Computed values

r²SCAN with spin–orbit coupling gives rhombohedral Bi2AuRb2Cs3 (space group R-3m) a valence spin splitting of 0.00 meV, a valence spin splitting coefficient α of 0.00 eV Å, a conduction spin splitting of 0.00 meV and a conduction spin splitting coefficient α of 0.00 eV Å.

r²SCAN with spin–orbit coupling predicts that monoclinic Cs2Ca2P6O18·2H2O (space group P21/c) has a valence spin splitting of 0.00 meV, a valence spin splitting coefficient α of 0.00 eV Å, a conduction spin splitting of 0.00 meV and a conduction spin splitting coefficient α of 0.00 eV Å.

r²SCAN with spin–orbit coupling predicts that orthorhombic BiAg5S4 (space group Immm) has a valence spin splitting of 0.00 meV, a valence spin splitting coefficient α of 0.00 eV Å, a conduction spin splitting of 0.00 meV and a conduction spin splitting coefficient α of 0.00 eV Å.

r²SCAN with spin–orbit coupling predicts that rhombohedral AlLaH6 (space group R-3m) has a valence spin splitting of 0.00 meV, a valence spin splitting coefficient α of 0.00 eV Å, a conduction spin splitting of 0.00 meV and a conduction spin splitting coefficient α of 0.00 eV Å.